1. Li3Mg(CO3)(PO4) [P-1, triclinic]: HSE06 hybrid DFT ΔHf -2.32 eV/atom
2. MoNi2ZnP3 [Pm, monoclinic]: r2SCAN+rVV10 ΔHf -0.46 eV/atom
3. Ta2Ir5Si [Pmm2]: r2SCAN meta-GGA ΔHf -0.70 eV/atom
4. Ge2VO6 [C2/c, monoclinic]: r2SCAN+U ΔHf -2.01 eV/atom
5. HfNb2O7 [C2/c, monoclinic]: r2SCAN meta-GGA ΔHf -3.15 eV/atom
6. BaPt5In2 [I4/mmm, tetragonal]: r2SCAN meta-GGA ΔHf -0.38 eV/atom
7. NbVMn4 [F-43m, cubic]: DFT (PBEsol) ΔHf -0.10 eV/atom
8. IrP2O5 [Cmcm, orthorhombic]: r2SCAN+rVV10 ΔHf -1.47 eV/atom
9. Li2C2O4·6H2O [P-1]: r2SCAN+rVV10 ΔHf -1.26 eV/atom
10. Rh2Al2Bi [P3m1]: r2SCAN+rVV10 ΔHf -0.89 eV/atom
11. NiGeWO6 [P2/c, monoclinic]: r2SCAN+U ΔHf -1.91 eV/atom
12. LaTaON2 [Imma, orthorhombic]: r2SCAN+rVV10 ΔHf -2.27 eV/atom
13. LaTiSbS6 [P-1, triclinic]: r2SCAN+rVV10 ΔHf -1.29 eV/atom
14. Li4TaV2Mo5N12 [P321, trigonal]: DFT (PBEsol) ΔHf -0.94 eV/atom
15. K4AgCuSiF12 [I41md, tetragonal]: r2SCAN+U+rVV10 ΔHf -2.78 eV/atom
16. Cu2ZnSnO4 [P2/c, monoclinic]: r2SCAN+rVV10 ΔHf -1.30 eV/atom